Computed values

According to r2SCAN, ordered Cd0.2Zn0.8Se (I4/mmm) has a density of states within about 0.2 eV of the Fermi level of 0.264 states/eV per atom.
At the HSE06 level, BaSrMnZn2As2O2 (I4mm) (+1% (001) biaxial strain, out-of-plane dimension fixed) shows a largest spin moment on one atom of 4.471 μB.
According to HISS, C6H6IN (P21/m) has a computed band gap of 5.00 eV.
At the r2SCAN+rVV10 level, Zr3MnAl3Si2 (P-62m) shows a density of states within about 0.2 eV of the Fermi level of 0.416 states/eV per atom.
According to PBEsol, SrMnAl3 (Pm-3m) has a computed band gap of 0.00 eV.
At the r2SCAN level, Sc5PSe4 (I4/m) (+1.6% strain along the [100] axis, no transverse cell relaxation) shows a density of states within about 0.2 eV of the Fermi level of 0.463 states/eV per atom, an energy relative to the unstrained cell of 2.216 meV/atom and a uniaxial stress, positive in tension of 2.281 GPa.
According to r2SCAN, Hf2N2O (C2/m) has a computed smallest direct gap of 2.689 eV.
At the PBEsol+DMFT level, Fe2Si (P-3m1) (+0.5% biaxial strain in the (0001) plane) shows a largest lasting moment of a d shell in the paramagnet of 2.306 μB and a largest instantaneous moment of a d shell of 2.577 μB.